- TiCl4 on 1 ML fcc-site H preadsorbed on Ru(0001), adsorbed without dissociation, 0.99/nm²: r²SCAN+rVV10 smallest interatomic distance between non-bonded adsorbate Cl and surface Ru atoms 3.85 Å, maximum change in Ti–Cl bond length upon adsorption 0.004 Å